First-principles data

BeO (space group P63mc), wurtzite structure, in tension along [2-1-10], other stresses relaxed; DFT-r2SCAN (remark: past the first instability in r2SCAN); shortest Be-O distance (among the unstrained crystal's neighbours, at the highest stress): 1.6 Å; longest Be-O distance (among the unstrained crystal's neighbours, at the highest stress): 1.90 Å